Simulation summary

Hf2CuGe2 (space group C2/m, no. 12) / r²SCAN / permittivity at 633 nm (ε1): 6.2 / permittivity at 633 nm (ε2): 19
Hf2Zr3In (space group Pmc21) / r²SCAN / mean Bader charge (Hf): -0.15 e / mean Bader charge (Zr): 0.48 e / mean Bader charge (In): -1.15 e
ScMnSi2 (space group Pbam, no. 55) / r²SCAN / calculated band gap: 0.00 eV
ZrTi2Ru (space group Immm) / r²SCAN / field gradient Vzz (Zr): -7.18 ×10²¹ V/m² / field gradient's asymmetry (Zr): 0.49 / quadrupole coupling size (Zr): 30.5 MHz / highest NQR line (Zr): 8.78 MHz / field gradient Vzz (Ti): 2.36 ×10²¹ V/m² / field gradient's asymmetry (Ti): 0.29
Ti2Cu2AuZn2 (space group R-3m) / r²SCAN / resistivity times mean free path along worst axis: 32.3 ×10⁻¹⁶ Ω m²
La3YFe4O12 (space group Pm, no. 6) / r2SCAN+U / mean electron effective mass: 12.00 electron masses
Rb4Zr6BCl18 (space group C2/m, no. 12) / r2SCAN+rVV10 / effective density of valence states at 300 K: 3.1e+20 per cm³ / distance to the next valence band of its spin: 0.00 eV / distance to the valence top of the other spin: 0.10 eV
Ag2RuF6 (space group P42/mnm, no. 136) / r²SCAN / volume: 15.6 Å³ per atom
ordered Hf0.5Zr0.5Rh (space group Cmcm, no. 63) / r²SCAN / wavelength (dip in reflectance): 440 nm / reflectance (dip in reflectance): 41 %
Y6ZnS5 (space group C2/m) / r²SCAN / formation energy: -1.96 eV per atom
LaNi2Ga3 (space group P6/mmm) / r²SCAN / reflectance (450 nm): 44 % / reflectance (550 nm): 47 % / reflectance (633 nm): 53 % / reflectance (650 nm): 55 %
Fe2B2O5 (space group P-1, no. 2) / r2SCAN+U / distance to the next valence band of its spin: 0.00 eV
Sr3GaIrO7 (space group Cm) / r²SCAN / elastic constant (C46): -2.5 GPa
TiV4Cr (space group P21/m, no. 11) / r²SCAN / nearest neighbours (V–V): 2.55 Å / nearest neighbours (V–Cr): 2.62 Å / nearest neighbours (Ti–V): 2.64 Å
KW3Cl9 (space group P-31m, no. 162) / r2SCAN+U / field gradient Vzz (K): 0.44 ×10²¹ V/m² / field gradient's asymmetry (K): 0.56 / quadrupole coupling size (K): 0.648 MHz / highest NQR line (K): 0.340 MHz / field gradient Vzz (W): -12.2 ×10²¹ V/m² / field gradient's asymmetry (W): 0.46
LaPt3Au2 (space group P6/mmm, no. 191) / r²SCAN / calculated band gap: 0.00 eV